## tetragonal CaRuAsF (100) (P4/nmm, #129), thickness t = 12.1 Å
GGA-PBEsol results
density of states within about 0.2 eV of the Fermi energy: 0.311 states/eV per atom

## tetragonal Sc₅Sb₄S (110) (I4/mmm, #139), thickness t = 11.4 Å
r2SCAN+SOC results
density of states within about 0.2 eV of the Fermi energy: 0.259 states/eV per atom

## CrAl₁₂, (001)-oriented slab, ~8 Å thick
GGA-PBEsol results
remark: doubtful
density of states within about 0.2 eV of the Fermi energy: 0.436 states/eV per atom

## trigonal Fe₉PtPd₂ (0001) (P3̄m1, #164), thickness t = 6.4 Å
PBEsol+SOC results
density of states within about 0.2 eV of the Fermi energy: 1.302 states/eV per atom
maximum spin magnetic moment on a single atom: 2.801 Bohr magnetons
maximum absolute m_orb over all atomic sites: 0.085 Bohr magnetons

## Ba₂Sr₂Zn, (001)-oriented slab, approximately 13 Å thick, indexed in the ordered unit cell, with La on the outermost Sr sites
PBEsol+U+SOC results
density of states within about 0.2 eV of the Fermi energy: 2.010 states/eV per atom

## Ca4In3 (R-3), (11-20) surface, 14.5 Å film
GGA-PBEsol results
density of states within about 0.2 eV of the Fermi energy: 0.809 states/eV per atom

## tetragonal CoCu₃Al₄ (110) (P4/mmm, #123), thickness t = 8.2 Å
r²SCAN results
density of states within about 0.2 eV of the Fermi energy: 0.276 states/eV per atom
spin polarization P close to the Fermi level: 4.43 %
maximum spin magnetic moment on a single atom: 1.261 Bohr magnetons

## tetragonal YNbSi (100) (P4/nmm, #129), thickness t = 11.9 Å
GGA-PBEsol results
density of states within about 0.2 eV of the Fermi energy: 1.047 states/eV per atom

## orthorhombic Au₃In (001) (Pmmn, #59), thickness t = 10.3 Å
r²SCAN results
density of states within about 0.2 eV of the Fermi energy: 0.320 states/eV per atom

## hexagonal ZrRuAl (101̄0) (P6̄2m, #189), thickness t = 21.0 Å
r²SCAN results
density of states within about 0.2 eV of the Fermi energy: 0.647 states/eV per atom

## tetragonal WCr₄ (I4/m, #87)
OFR2 results
density of states within about 0.2 eV of the Fermi energy: 0.669 states/eV per atom

## hexagonal TiV₂ (101̄0) (P6₃/mmc, #194), thickness t = 13.0 Å
HSE06 results
density of states within about 0.2 eV of the Fermi energy: 1.124 states/eV per atom

## orthorhombic Ce₂Si₇ (110) (Cmmm, #65), thickness t = 5.7 Å
HSE06 results
density of states within about 0.2 eV of the Fermi energy: 0.368 states/eV per atom

## orthorhombic ScIrGa₂ (110) (Cmcm, #63), thickness t = 3.8 Å
HSE06 results
remark: doubtful
density of states within about 0.2 eV of the Fermi energy: 0.356 states/eV per atom

## rhombohedral IrRh₂Ni₂Al₅ (R3m, #160)
HSE12s results
density of states within about 0.2 eV of the Fermi energy: 0.319 states/eV per atom

## Zn3Al (R-3m)
r²SCAN results
density of states within about 0.2 eV of the Fermi energy: 0.285 states/eV per atom
avg. Fermi velocity v_F: 11.34 10⁵ m/s